DFT results

compound; space group; case; method; substitutional energy [eV]
Ga₂AlAs₃; Imm2; silicon replacing gallium (Si_Ga), substitution level 1/10; PBEsol; 1.39